First-principles data

pristine Al(111), Si atom (bonded to 2 H and 2 Cl, and to Al of the surface) of intact adsorbed SiH2Cl2, areal coverage of 0.91 per square nanometer / RPBE ΔSCF on r2SCAN+rVV10 geometries (remark: its lab check passed, but had no case like this; partly dissociated, with a bond stretched by over 18%; at best metastable, as a reacted form is lower) / Si 2p3/2 XPS peak position on a Fermi-referenced binding-energy scale calibrated with one measured line 100.33 eV
monoclinic HfO$_{2}$($\bar{1}$11) hydroxylated to 2.3 bridged and 2.3 terminal OH groups/nm², Si atom (bonded to 3 O and C, and to O of the surface) of intact adsorbed SiPh(OMe)3, areal coverage of 0.76 per square nanometer / HSE06 ΔSCF on r2SCAN+rVV10 geometries (remark: its lab check passed, but had no case like this) / E$_{B}$(Si 2p3/2) (adsorbate-free surface E$_{vac}$ = 0, calibrated to one experimental line) 107.27 eV
bare non-crystalline InGaZnO$_{4}$, Si atom (bonded to H and 3 C) of intact adsorbed SiHMe3, areal coverage of 0.86 per square nanometer / HSE06 ΔSCF on r2SCAN+rVV10 geometries (remark: its lab check passed, but had no case like this; one small patch, and a learned potential made the glass; at best metastable, as a reacted form is lower) / E$_{B}$(Si 2p3/2) (adsorbate-free surface E$_{vac}$ = 0, calibrated to one experimental line) 106.73 eV
bare β-Si3N4(0001), surface Si atom (bonded to 3 N, and to O of the adsorbate; 0.2 Å below the adsorbate-free surface's top heavy atom) beside intact adsorbed O2, coverage 0.67 per nm² / PBEsol ΔSCF on r2SCAN+rVV10 geometries (remark: its lab check passed, but had no case like this; the surface is metastable, as it has a lower form; at best metastable, as a reacted form is lower) / E$_{B}$(Si 2p3/2) (adsorbate-free surface E$_{vac}$ = 0, calibrated to one experimental line) 106.44 eV / XPS chemical shift of Si 2p3/2 from the substrate component -0.28 eV
clean NiAl(110) surface, Si atom (bonded to H and N, and to 2 Ni of the surface) of intact adsorbed SiH3(NMe2), areal coverage of 1.08 per square nanometer / RPBE ΔSCF on r2SCAN+rVV10 geometries (remark: its lab check passed, but had no case like this) / Si 2p3/2 XPS peak position on a Fermi-referenced binding-energy scale calibrated with one measured line 100.69 eV
dimerized Si(100) (2×1) fully covered by OH/H pairs, one per dimer, with the OH groups in line along one side of the row, surface Si atom (bonded to O and 2 Si, and to O of the adsorbate; 1.4 Å below the adsorbate-free surface's top heavy atom) beside reacted acetic acid (inserted into a surface Si-Si bond), areal coverage of 0.85 per square nanometer / r2SCAN ΔSCF on r2SCAN+rVV10 geometries (remark: other products may be lower) / E$_{B}$(Si 2p3/2) (adsorbate-free surface E$_{vac}$ = 0, calibrated to one experimental line) 105.26 eV / XPS chemical shift of Si 2p3/2 from the substrate component 1.69 eV / initial-state contribution to the Si 2p3/2 core-level shift relative to the substrate peak 0.94 eV / core-hole screening contribution to the Si 2p3/2 BE shift relative to the substrate signal 0.75 eV
clean (010)-oriented NiSi surface (Pnma convention, b shorter than a and c), surface Si atom (bonded to 4 Ni and Si, and to C of the adsorbate; level with the adsorbate-free surface's top heavy atom) beside intact adsorbed acetylacetone (enol), areal coverage of 0.89 per square nanometer / PBEsol ΔSCF on r2SCAN+rVV10 geometries (remark: its lab check passed, but had no case like this; the thin slab distorts; the surface is metastable, as it has a lower form) / Si 2p3/2 XPS peak position on a Fermi-referenced binding-energy scale calibrated with one measured line 99.59 eV / XPS chemical shift of Si 2p3/2 from the substrate component -0.18 eV
hydrogen-passivated Si$_{0.5}$Ge$_{0.5}$(100)-2×1 surface (one H on each dimer atom), Si atom (in C3H9Si; bonded to 3 C, and to Si of the surface) of the adsorbed product of the step Si-H* + SiMe3(NMe2) → Si-SiMe3* + HNMe2, areal coverage of 0.82 per square nanometer / HSE06 ΔSCF on r2SCAN+rVV10 geometries (remark: its lab check passed, but had no case like this; one random arrangement of the alloy; the product may have lower forms) / E$_{B}$(Si 2p3/2) (adsorbate-free surface E$_{vac}$ = 0, calibrated to one experimental line) 104.48 eV / XPS chemical shift of Si 2p3/2 from the substrate component 0.48 eV
clean, distorted cubic TaN(100) surface, Si atom (bonded to N and 3 C; one of 2 alike) of intact adsorbed SiMe3(NHSiMe3), areal coverage of 0.65 per square nanometer / RPBE ΔSCF on r2SCAN+rVV10 geometries (remark: its lab check passed, but had no case like this; the thin slab distorts; the surface is metastable, as it has a lower form; the slab is probably too thin, so it may be 0.4 eV off; at best metastable, as a reacted form is lower; the hole is probably overscreened in this small cell) / Si 2p3/2 XPS peak position on a Fermi-referenced binding-energy scale calibrated with one measured line 102.41 eV
α-cristobalite SiO2(101) with 4.9 single silanols per nm², Si atom (in H4NSi; bonded to 2 H and N, and to O of the surface) of the adsorbed product of the step O-SiH2(NEt2)* + NH3 → O-SiH2(NH2)* + HNEt2 (earlier: SiH2(NEt2)2 binds at O-H and loses NEt2 as HNEt2), coverage 0.61 per nm² / r2SCAN ΔSCF on r2SCAN+rVV10 geometries (remark: its lab check passed, but had no case like this; the product may have lower forms) / E$_{B}$(Si 2p3/2) (adsorbate-free surface E$_{vac}$ = 0, calibrated to one experimental line) 107.68 eV / XPS chemical shift of Si 2p3/2 from the substrate component -0.96 eV / initial-state contribution to the Si 2p3/2 core-level shift relative to the substrate peak -1.03 eV / core-hole screening contribution to the Si 2p3/2 BE shift relative to the substrate signal 0.07 eV
gaseous trichloro(propyl)silane (Si(nPr)Cl3), Si atom (bonded to C and 3 Cl), free molecule / HSE06 ΔSCF on r2SCAN+rVV10 geometries / Si 2p3/2 photoelectron peak position on a vacuum-referenced binding-energy scale calibrated with one experimental line 108.98 eV / Si 2p3/2 binding energy shift relative to Si bonded to 4 H in gas-phase SiH$_{4}$ 1.88 eV
bare Ru(0001), Si atom (bonded to 3 Ru of the surface) of reacted SiH2I2 (split into Si (on Ru), 2 × H (on Ru) and 2 × I (on Ru)), coverage 0.99 per nm² / r2SCAN ΔSCF on r2SCAN+rVV10 geometries (remark: its lab check passed, but had no case like this; other products may be lower) / Si 2p3/2 XPS peak position on a Fermi-referenced binding-energy scale calibrated with one measured line 98.42 eV
hydroxylated ($\bar{1}$11) face of monoclinic-phase ZrO$_{2}$ bearing 4.5 bridging OH groups per square nanometer, Si atom (in C3H9Si; bonded to 3 C, and to O of the surface) of the adsorbed product of the step O-H* + SiMe3(NMe2) → O-SiMe3* + HNMe2, areal coverage of 0.75 per square nanometer / r2SCAN ΔSCF on r2SCAN+rVV10 geometries (remark: its lab check passed, but had no case like this; the product may have lower forms) / E$_{B}$(Si 2p3/2) (adsorbate-free surface E$_{vac}$ = 0, calibrated to one experimental line) 105.45 eV
adsorbate-free CoSi$_{2}$(111) cut to expose an intact Si-Co-Si sandwich layer, surface Si atom (bonded to 3 Co and 3 Si, and to F of the adsorbate; 0.1 Å below the adsorbate-free surface's top heavy atom; one of 2 alike) beside reacted NF3 (split into N (on Co and Si) and 3 × F (on Si)), areal coverage of 0.91 per square nanometer / r2SCAN ΔSCF on r2SCAN+rVV10 geometries (remark: its lab check passed, but had no case like this; other products may be lower) / Si 2p3/2 XPS peak position on a Fermi-referenced binding-energy scale calibrated with one measured line 99.92 eV / XPS chemical shift of Si 2p3/2 from the substrate component 0.53 eV / initial-state contribution to the Si 2p3/2 core-level shift relative to the substrate peak 0.36 eV / core-hole screening contribution to the Si 2p3/2 BE shift relative to the substrate signal 0.17 eV
bare C54-TiSi2(001), surface Si atom (bonded to 2 Si and 4 Ti, and to Si of the adsorbate; 0.1 Å below the adsorbate-free surface's top heavy atom) beside intact adsorbed SiF4, coverage 0.64 per nm² / RPBE ΔSCF on r2SCAN+rVV10 geometries (remark: its lab check passed, but had no case like this; the thin slab distorts; the surface is metastable, as it has a lower form; a bond of the surface opens) / Si 2p3/2 XPS peak position on a Fermi-referenced binding-energy scale calibrated with one measured line 99.21 eV / XPS chemical shift of Si 2p3/2 from the substrate component 0.13 eV
bare W(110), Si atom (bonded to 3 H and N, and to 2 W of the surface) of intact adsorbed trisilylamine, coverage 0.88 per nm² / RPBE ΔSCF on r2SCAN+rVV10 geometries (remark: its lab check passed, but had no case like this; partly dissociated, with a bond stretched by over 18%; at best metastable, as a reacted form is lower) / Si 2p3/2 XPS peak position on a Fermi-referenced binding-energy scale calibrated with one measured line 100.51 eV
clean RuAl(110) surface, Si atom (bonded to O and 3 C) of intact adsorbed SiMe3(OH), areal coverage of 1.00 per square nanometer / RPBE ΔSCF on r2SCAN+rVV10 geometries (remark: its lab check passed, but had no case like this; the hole is probably overscreened in this small cell) / Si 2p3/2 XPS peak position on a Fermi-referenced binding-energy scale calibrated with one measured line 101.42 eV
amorphous Al$_{2}$O$_{3}$ with 7.2 OH groups/nm², Si atom (bonded to 4 F, and to O of the surface) of intact adsorbed SiF4, areal coverage of 0.90 per square nanometer / r2SCAN ΔSCF on r2SCAN+rVV10 geometries (remark: its lab check passed, but had no case like this; one small patch, and a learned potential made the glass; the surface is metastable, as it has a lower form; a bond of the surface opens) / E$_{B}$(Si 2p3/2) (adsorbate-free surface E$_{vac}$ = 0, calibrated to one experimental line) 109.56 eV
Ir(111) surface with a 1/4 ML (2×2) oxygen overlayer in fcc hollow sites, Si atom (bonded to 4 Cl) of intact adsorbed SiCl4, areal coverage of 0.98 per square nanometer / RPBE ΔSCF on r2SCAN+rVV10 geometries (remark: its lab check passed, but had no case like this; at best metastable, as a reacted form is lower) / Si 2p3/2 XPS peak position on a Fermi-referenced binding-energy scale calibrated with one measured line 103.03 eV
pristine Pt(111), Si atom (in C3H9Si; bonded to 3 C, and to Pt of the surface) of the adsorbed product of the step SiMe3(NMe2) → SiMe3* + NMe2*, areal coverage of 0.94 per square nanometer / RPBE ΔSCF on r2SCAN+rVV10 geometries (remark: its lab check passed, but had no case like this; the program warned about the relaxation's electronic state; the product may have lower forms) / Si 2p3/2 XPS peak position on a Fermi-referenced binding-energy scale calibrated with one measured line 99.24 eV
gaseous (diisopropylamino)silane (SiH3(NiPr2)), Si atom (bonded to 3 H and N), free molecule / HSE06 ΔSCF on r2SCAN+rVV10 geometries / Si 2p3/2 photoelectron peak position on a vacuum-referenced binding-energy scale calibrated with one experimental line 106.44 eV / Si 2p3/2 binding energy shift relative to Si bonded to 4 H in gas-phase SiH$_{4}$ -0.66 eV
clean TiN(100) surface, Si atom (bonded to 3 H and N; one of 2 alike) of intact adsorbed trisilylamine, areal coverage of 0.86 per square nanometer / RPBE ΔSCF on r2SCAN+rVV10 geometries (remark: its lab check passed, but had no case like this; at best metastable, as a reacted form is lower) / Si 2p3/2 XPS peak position on a Fermi-referenced binding-energy scale calibrated with one measured line 102.08 eV